{"formula": "amorphous SiO2 with a surface OH density of 4.1 nm⁻²", "case": "C atom (in a molecule with no bond to the surface; bonded to H, 2 C and Ru; one of 10 alike) of intact adsorbed RuCp2, areal coverage of 0.69 per square nanometer", "xc": "HSE06 ΔSCF on r2SCAN+rVV10 geometries", "remark": "its lab check passed, but had no case like this; one small patch, and a learned potential made the glass; the surface is metastable, as it has a lower form", "C 1s core-level binding energy (CLBE, from the surface's pre-adsorption vacuum level, aligned to one measured peak) [eV]": 290.36}